| Compound | Case | Method | Remark | Result |
|---|---|---|---|---|
| SiBCN glass (H atomic fraction 8%, model stoichiometry Si₂₈B₂₄N₅₄C₈H₁₀) | reaction Si-C + CH3OH → Si-OCH3 + H-C of one molecule with one Si-C bond, lowest of all such bonds tested | r²SCAN on r²SCAN+rVV10 geometries | barely checked against measurements; the glass is a bond-switching model; this glass's gap and easiest reactions may be those of defects; probably about 0.2 eV too low, to judge by coupled cluster on molecules; the molecule may have easier ways to react; the attacked bond doesn't fully break | E(TS) − E(free molecule) − E(empty glass) 0.36 eV |
| gaseous CoCp(OH2) | name: aqua(cyclopentadienyl)cobalt | CCSD(T)//ωB97X-D3(BJ) | not checked against measurements | ionization energy without geometry relaxation 6.13 eV; AIE 6.00 eV; vertical electron affinity 0.27 eV |
| amorphous Ga-Zn-O with Ga:Zn = 1:1 | O atom (bonded to 1 Ga and 2 Zn; 2.85 Å from the defect) at an O vacancy holding two H (charge +2; as one H on metal and a hydroxyl; the missing O was bonded to 2 Ga and 1 Zn; nearest metals Ga at 1.7 Å, Ga at 1.9 Å, Zn at 2.3 Å, Zn at 2.7 Å and Ga at 3.4 Å) | r2SCAN | not checked against measurements; a learned potential made the glass; without the cell's charged background, about 0.2 eV higher per unit of positive charge; with the core hole its sign may differ | O 1s binding energy shift in the initial-state approximation, relative to the O mean in the pristine film -0.17 eV; defect-induced initial-state shift in the O 1s binding energy of the same atom 0.15 eV |
| amorphous In-Ga-O with In:Ga = 3:1 | O atom (bonded to 4 In; 2.36 Å from the defect) at interstitial H (charge -1; as a hydroxyl; nearest metals Ga at 2.4 Å, In at 2.6 Å, In at 2.7 Å, In at 2.8 Å and In at 2.9 Å) | LAK on r²SCAN geometries | such values missed their lab check; a learned potential made the glass; metals trap two of the electrons, and in HSE06 such forms are almost never as stable as charge +1; includes a lasting rearrangement of the glass | C_Q(¹⁷O) 2.13 MHz |